## In₅N₂PAs₂ in R3m
PET-OMAD-S (machine-learned potential) results
bulk modulus: 72 GPa

## Ge₂Y₂S₅ in P-3m1
DFT-LDA results
remark: without LO-TO splitting
highest zone-center phonon frequency: 315 cm-1